Simulation summary

We ran HSE06 on interstitial H near the interface of Hf0.5Zr0.5O2/SiO2 on Si(001) (2.8 Å into the amorphous SiO2 from interface 3, the second interface of SiO2 with Hf0.5Zr0.5O2, bonded to 1 O at charge +1, bonded to 1 Hf at charge -1) (remark: one site in one model; this method missed its lab check) and found that its (+1/-1) charge transition level above the Si VBM is 0.73 eV, its separation of the Si conduction-band bottom from the +1/-1 charge-state transition level, E_CBM − ε is 0.40 eV, its Fermi level above the amorphous Hf0.5Zr0.5O2 VBM at which charge states +1 and -1 have equal formation energy is 4.02 eV, its CTL (+1/-1) depth below the a-Hf0.5Zr0.5O2 CBM is 1.29 eV, its Fermi level above the amorphous SiO2 VBM at which charge states +1 and -1 have equal formation energy is 4.55 eV and its CTL (+1/-1) depth below the a-SiO2 CBM is 2.93 eV.

We ran r²SCAN on a Si dangling bond back-bonded to three Si atoms near the SiO2/Si(001) interface (model 3) (0.9 Å into the Si from interface 2) (remark: one site in one model; the same calculation in HSE06 failed its lab check) and found that its (0/-1) charge transition level above the Si VBM is 0.67 eV.